## orthorhombic InTh (space group Pbcm)
DFT-r2SCAN results
formation energy: -0.42 eV per atom

## ScHfZn3 (space group Cmcm)
DFT-r2SCAN results
formation energy: -0.33 eV per atom

## tetragonal Fe2MnPt9 (space group P4/mmm)
DFT-r2SCAN results
formation energy: -0.37 eV per atom

## tetragonal BaCa4Cu2N4 (space group P4/ncc)
DFT-r2SCAN results
formation energy: -0.77 eV per atom